First-principles data

r2SCAN with HSE06 band edges run on BaSnSi3O9 [P-6c2], interstitial H, in the growth that favours it most (remark: further charges may be stable) finished: midgap formation energy = 0.99 eV
r2SCAN with HSE06 band edges run on chalcopyrite AgAlS₂, chromium on the aluminum site (Cr_Al), in the growth that favours it most finished: midgap formation energy = 1.26 eV
r2SCAN with HSE06 band edges run on ordered Ge₀.₂₅Si₀.₇₅O₂ [P3₂21], oxygen monovacancy (V_O), site 6c at 0.21 0.64 0.8, in the growth that favours it most (remark: further charges may be stable) finished: midgap formation energy = 2.89 eV
r2SCAN with HSE06 band edges run on KCa₄(BO₃)₃ [Ama2], oxygen self-interstitial (Oᵢ), in the growth that favours it most (remark: further charges may be stable) finished: midgap formation energy = 0.67 eV
r2SCAN+rVV10 with HSE06 band edges run on Cs2Te2 [Pbam], O on Te's site, in the growth that favours it most (remark: further charges may be stable) finished: midgap formation energy = 1.43 eV
r2SCAN with HSE06 band edges run on AgAlGe2O6 [C2/c], interstitial O, in equilibrium with the phases into which the crystal would decompose (remark: further charges may be stable) finished: midgap formation energy = 1.48 eV
r2SCAN with HSE06 band edges run on Cu₃VTe₃S [R3m], sulfur on the tellurium site (S_Te), in the growth that favours it most finished: midgap formation energy = 0.14 eV
r2SCAN with HSE06 band edges run on Li₄SeO₅ [C2/c], lithium monovacancy (V_Li), site 8f at 0.11 0.17 0.44, in the growth that favours it most (remark: further charges may be stable) finished: midgap formation energy = 1.45 eV
r2SCAN+rVV10 with HSE06 band edges run on Cu2ZrTe3 [C2/m], I on Te's site, site 4i at 0.42 0 0.64, in the growth that favours it most finished: midgap formation energy = 0.96 eV
r2SCAN with HSE06 band edges run on Sr₂O(CN₂) [R-3m], holmium on the strontium site (Ho_Sr), in the growth that favours it most (remark: further charges may be stable) finished: midgap formation energy = 0.07 eV
r2SCAN with HSE06 band edges run on LaHPo [P-6m2], Zr on La's site, in the growth that favours it most finished: midgap formation energy = 0.91 eV
r2SCAN+rVV10 with HSE06 band edges run on ordered Mg₀.₅Cd₀.₅Te₀.₅Se₀.₅ [R3m], nitrogen on the tellurium site (N_Te), in the growth that favours it most finished: midgap formation energy = 2.06 eV